formula	symmetry	system	theory	remark	result
isolated Pb atom on suspended single-layer h-BN containing a hexavacancy (one hexagonal ring removed)	-	-	HSE06+rVV10 on r²SCAN+rVV10 geometries	the same calculation in r2SCAN+rVV10 missed its lab check	binding strength at the deepest site, measured from the isolated atom (positive if bound) 5.18 eV; transition-state energy relative to the isolated atom, for passage through the sheet -5.18 eV; lowest-energy-site energy with respect to an adatom on the pristine monolayer -4.67 eV; energy difference between the penetration transition state and an adatom on the pristine sheet, positive if the transition state is higher -4.68 eV
(001)-oriented monoclinic HfO2 after surface hydroxylation (7.6 × 10¹⁴ OH/cm² in bridging sites)	-	surface O atom (bonded to H and 2 Hf; accepting an H bond from O; 0.2 Å below the adsorbate-free surface's top heavy atom) beside reacted HF (split into F (on Hf) and H (on O)), surface coverage 0.95 nm⁻²	r²SCAN+rVV10	other products may be lower	d(O–H) 0.96 Å; shortest O–Hf bond 2.14 Å; distance from O to its farthest bonded Hf neighbor 2.19 Å; H···acceptor distance of the hydrogen bond accepted from O 1.77 Å
the gas-phase abstraction Ir(acac)3 + H → Ir(CH3C(O)CHC(CH2)O)(acac)2 + H2	-	acac: acetylacetonate	ωB97X-D3(BJ)	-	doublet TS entropy relative to isolated reactants (T = 298 K, p = 1 bar) -87.1 J/(mol K); ZPVE term in the enthalpy barrier for the doublet channel with respect to infinitely separated reactants -6.3 kJ/mol
amorphous oxide of Ga and Zn in the atomic ratio 1:1	-	O atom (bonded to 3 Ga; 3.62 Å from the defect) at interstitial H (charge +1; as a hydroxyl; nearest metals Ga at 2.4 Å, Zn at 2.4 Å, Ga at 3.0 Å, Zn at 3.1 Å and Zn at 3.5 Å)	HSE06 on r²SCAN geometries	such values missed their lab check; a learned potential made the glass	C_Q(¹⁷O) 4.36 MHz
polar o-ZrO2 co-doped on the cation sublattice with Zn (6.25%) and Mo (6.25%)	-	stress-free, one Zr28Zn2Mo2O64 SQS, homogeneous ferroelectric reversal along the tetragonal-mediated path	DFT (LDA)	not checked against measurements; probably an upper bound; the tetragonal structure is distorted	switching barrier Eb 21.8 meV per formula unit
12.5 cat.% Al-doped monoclinic (P21/c) ZrO2 with charge-compensating vacancies on 3.12% of the oxygen sites and the dopants filling consecutive cation planes perpendicular to the c axis of the polar phase	-	relaxed lattice, Zr28Al4O62 simulation cell	DFT-HSE06	not checked against measurements; the monoclinic phase is strongly distorted	theoretical band gap (counting any defect levels) 5.51 eV
Ba-doped tetragonal (P42/nmc) Hf0.5Zr0.5O2 with Ba on 6.25% of cation sites and compensating vacancies on 3.12% of O sites	-	epitaxial constraint: polar phase (001), biaxial strain 0%, orientation of lowest energy for this phase, 1 SQS, Hf15Zr15Ba2O62	DFT-r2SCAN	not checked against measurements; the tetragonal cell is distorted, and is tetragonal only on average	smallest pseudocubic lattice constant 5.051 Å; intermediate pseudocubic lattice constant 5.135 Å; maximum pseudocubic lattice parameter 5.313 Å
otherwise adsorbate-free Ge(001)-(2×1)	-	reaction Si2H5* → SiH2* + SiH3* (decomposition of an adsorbed fragment; the group's SiH3 moves to a surface Ge atom that is bonded to its site, and its Si atom bonds to a surface Ge atom that is bonded to its site) at neighbouring atoms of two dimers in one row (Ge-Si2H5 and Ge-H), 2.56 nm² surface cell	HSE06-D3(BJ)//r²SCAN+rVV10	not checked against measurements; a state with two lone dangling bonds may have a lower, spin-polarized form	ΔE_rxn 0.01 eV
sapphire (aluminum oxide)	-	complex formed by zinc incorporated on the aluminum sublattice and the hydrogen interstitial, M_tot = 1 μ_B at q = +1, M_tot = 0 μ_B at q = 0	DFT-HSE06	-	total mass-weighted distortion ΔQ (+1/0) 2.00 amu^½ Å; ΔR_max between charge states +1 and 0 0.16 Å
CH group replacing one Se atom in a suspended 1T-SnSe2 monolayer	-	-	DFT-HSE06	a lower bound, as the guest's own compounds aren't counted; not checked against measurements	charge-neutral formation energy, Sn-rich limit, C from graphite, H from the H2 molecule 2.84 eV; charge-neutral formation energy, Se-rich limit, C from graphite, H from the H2 molecule 3.45 eV
beta-silicon nitride	-	complex formed by germanium incorporated on the silicon sublattice and germanium incorporated on the silicon sublattice, charge -1, spin 1/2, about C1 symmetry, nucleus: N with 2 Si at 1.66 to 1.69 Å and 1 Ge at 1.93 Å, 1.93 Å from the atom with the most spin	r²SCAN on HSE06 geometries	this charge is never the stable one	¹⁴N nuclear quadrupole coupling constant -1.78 MHz; ∫(ρ↑ − ρ↓) dV over the atom's Voronoi cell 0.170 electrons
α-cristobalite SiO2(101) slab bearing 4.9 single silanols (≡Si-OH) per square nanometer of surface	-	band of the Y-O stretch of OH bonded to Y (one mode per cell) at the reacting site before the step Y-O-H* + HfCl4 → Y-O-HfCl3* + HCl (earlier: YCp3 binds at O-H and loses Cp as CpH, then H2O replaces the grafted group's Cp with OH, releasing CpH (twice)), cell area 1.6 nm²	DFT-PBEsol	not checked against measurements; one OH had gained or lost an atom beforehand, which the equation doesn't show; less sure, as it couples to atoms that were held	absolute IR intensity A per cell (E-field perpendicular to the surface) 110 km/mol
gallium(III) arsenide	-	molybdenum interstitial, ground-state configuration in each charge state	DFT-r2SCAN	-	lowest principal value of the elastic dipole tensor for q = +2, EF = E_VBM (positive = expansive) 5.4 eV; middle eigenvalue of the elastic dipole tensor, charge state +2, EF at the valence band maximum (positive for lattice expansion) 6.6 eV; largest principal value of the elastic dipole tensor in charge state +2 with the Fermi level at the VBM (positive for lattice expansion) 6.6 eV
cubic boron nitride	-	cobalt incorporated on the boron sublattice, charge -1, spin 3/2, about Td symmetry, nucleus: Co with 4 N at 1.82 Å, part of the defect and with the most spin	DD-PBE0 on HSE06 geometries	not checked against measurements	CQ(⁵⁹Co) 0.00 MHz
gaseous Sc(MeCp)	-	name: (methylcyclopentadienyl)scandium	G0W0@ωB97X-D3(BJ)//ωB97X-D3(BJ)	not checked against measurements	binding energy of occupied level 1 counted down from the HOMO, degenerate levels counted once 5.7 eV; binding energy of occupied level 2 counted down from the HOMO, degenerate levels counted once 5.8 eV; binding energy of occupied level 3 counted down from the HOMO, degenerate levels counted once 8.6 eV; binding energy of occupied level 4 counted down from the HOMO, degenerate levels counted once 8.8 eV; binding energy of occupied level 5 counted down from the HOMO, degenerate levels counted once 12.5 eV; binding energy of occupied level 6 counted down from the HOMO, degenerate levels counted once 12.8 eV
Cu atom dissolved interstitially in amorphous WO3	-	charge state +2, averaged over cells	DFT-r2SCAN	a learned potential made the glass	host strain energy at the start of the migration path 0.70 eV
amorphous oxide of In and Ga in the atomic ratio 2:1	-	Ga atom (bonded to 5 O; 2.29 Å from the defect) at an O vacancy (charge 0; the missing O was bonded to 2 In and 2 Ga; nearest metals In at 1.8 Å, Ga at 1.8 Å, In at 2.1 Å, Ga at 2.3 Å and Ga at 3.7 Å)	LAK on r²SCAN geometries	such values missed their lab check; a learned potential made the glass	C_Q(⁷¹Ga) 16.9 MHz
C dangling bond back-bonded to three Si atoms near the Al2O3/4H-SiC(0001) interface	-	0.9 Å into the 4H-SiC from interface 2, the C face, (000-1), of 4H-SiC against Al2O3, total charge +1, reaction: among the atoms of C-H + H on an anion, a step that breaks C-H, C-Al, O-Al and O-H and forms C-H, C-H, O-Al, Al-O, O-Al, Al-H and Al-O	DFT-HSE06	one path at one site in one model; not checked against measurements	reactant-state energy relative to the isolated neutral dangling bond, a gas-phase H2 molecule and a hole at the top of the 4H-SiC valence band -3.60 eV; final state energy measured from neutral dangling bond, gas H2 and a valence-edge hole in 4H-SiC -2.66 eV
cubic nickel monoaluminide	Pm-3m, No. 221	vacancy-mediated hafnium diffusion, Hf_Ni + V_Ni start, lowest-energy pair with Hf on the Al site, rich limits from the elemental phases or spontaneous vacancy formation, competing phases ignored	optB86b-vdW on r²SCAN geometries	the same calculation in r2SCAN missed its lab check; an upper bound; diffusion in real samples may be far faster	activation energy of diffusion with equilibrium vacancies, Ni-rich 3.22 eV; activation energy of diffusion with equilibrium vacancies, Al-rich 2.16 eV
amorphous oxide of Ga and Zn in the atomic ratio 1:2	-	O atom (bonded to 4 Zn; 3.11 Å from the defect) at interstitial H (charge -1; as a hydroxyl; nearest metals Zn at 2.2 Å, Zn at 2.4 Å, Zn at 2.5 Å, Zn at 2.6 Å and Zn at 2.7 Å)	HSE06 on r²SCAN geometries	such values missed their lab check; a learned potential made the glass; metals trap two of the electrons, and in HSE06 such forms are almost never as stable as charge +1; includes a lasting rearrangement of the glass	C_Q(¹⁷O) -1.41 MHz
Rh2Si	Pnma	cleavage on the (001) plane, Co2Si-type structure, axes b < a < c, cut between atomic planes 0.80 Å apart, with Rh outermost on both sides	DFT-r2SCAN	r2SCAN probably overstates the clean faces' magnetism	normal traction Tn at rigid opening δ = 0.15 Å 17.5 GPa; normal traction Tn at rigid opening δ = 0.3 Å 25.7 GPa; normal traction Tn at rigid opening δ = 0.45 Å 28.7 GPa; normal traction Tn at rigid opening δ = 0.52 Å 29.0 GPa; normal traction Tn at rigid opening δ = 0.6 Å 28.7 GPa; normal traction Tn at rigid opening δ = 0.8 Å 26.9 GPa
c-CCHCHCHCH on RuAl(110) with mixed Al/Ru termination	-	-	r²SCAN+rVV10//rev-vdW-DF2	the same calculation in rev-vdW-DF2 missed its lab check; the slab's lower magnetic state isn't used	formation energy (reference species: CH4(g), H2(g)) 5.41 eV
zinc(II) oxide	-	complex formed by sodium incorporated on the zinc sublattice and sodium incorporated on the zinc sublattice, charge -1, spin 1/2, about Cs symmetry, nucleus: Zn with 4 O at 1.92 to 1.99 Å, 3.08 Å from the atom with the most spin	r²SCAN on HSE06 geometries	-	CQ(⁶⁷Zn) -7.58 MHz; ∫(ρ↑ − ρ↓) dV over the atom's Voronoi cell 0.002 electrons
zero-bias junction of FE ZrO2(001) (Pca2_1) with Ti-terminated TiN(111) on both sides	-	10 cation layers, rock-salt TiN strained to match the film, abrupt interfaces, single domain, polarization referenced to cubic fluorite	r²SCAN+rVV10	this method missed its lab check; a band edge is near the Fermi level in r2SCAN+rVV10, so carriers may spill into the film; electrons in the film probably pin an interface's barrier; includes any change in the interface's bonding	n-type SBH difference between polarization states (away from minus toward the electrode) 0.69 eV